Computed values

product complex (PC) for Hf(CH<sub>3</sub>O)<sub>4</sub> + PH<sub>3</sub> → Hf(CH<sub>3</sub>O)<sub>3</sub>(PH<sub>2</sub>) + CH<sub>3</sub>OH (protolysis, gas phase), singlet spin state
functional: ωB97X-D3(BJ)
Hf-O distance (bond that the reaction breaks): 2.36 Å
Hf-O Mayer bond order (bond that the reaction breaks): 0.29
H-P distance (bond that the reaction breaks): 3.73 Å
H-P Mayer bond order (bond that the reaction breaks): 0.00
Hf-P distance (bond that the reaction forms): 2.63 Å
Hf-P Mayer bond order (bond that the reaction forms): 0.92